First-principles data

compound; case; functional; remark; areal density of contacts from the film's N to the electrode's Rh [per nm²]; shortest length of contacts from the film's N to the electrode's Rh [Å]; mean length of contacts from the film's N to the electrode's Rh [Å]; areal density of contacts from the film's Al to the electrode's Rh [per nm²]; shortest length of contacts from the film's Al to the electrode's Rh [Å]; mean length of contacts from the film's Al to the electrode's Rh [Å]
wurtzite AlN(0001) capacitor with short-circuited Rh(110) electrodes; 8 cation planes thick, fcc Rh strained to fit the film, abrupt single-domain model, at the interface that the polarization points toward; r²SCAN+rVV10; not checked against measurements; 4.8; 2.39; 2.47; 33.6; 2.43; 2.71